Calculated properties

compound, symmetry, case, method, theoretical widest band gap in the vicinity of the Fermi level [eV], theoretical E_gap (HOMO-LUMO) [eV]
Sr2AsCl, No. 166, -, LDA, 1.189, 1.189
SrLuCuSe3, No. 63, "Zn_{Cu}, 1 out of 6", HSE06, 1.947, 0.000